tetragonal Ag2MgS4Si (I-42m) | HSE06 (on a learned potential's structures, which DFT didn't relax again where its forces were small, with any size correction from that potential's own relaxations, and in HSE06's lattice) | migration barrier for Ag by vacancies in all three directions, by HSE06 1.419 eV
Ag2GeS3 (Cmc21) | HSE06 (on a learned potential's structures, which DFT didn't relax again where its forces were small, with any size correction from that potential's own relaxations, and in HSE06's lattice) | migration barrier for Ag by vacancies in all three directions, by HSE06 0.369 eV